Computed values

Crystal & Space group & Method & Remark & Reciprocal of the direction-averaged inverse hole effective mass [mₑ] \\
\hline
copper gold gallium sulfide CuAuGa2S4 & I-4, no. 82 & DFT-r2SCAN & - & 0.435 \\
Be2SiGeP3Sb & P1 & PBEsol+SOC & doubtful: the gap is so narrow that the bands may be inverted & 0.224 \\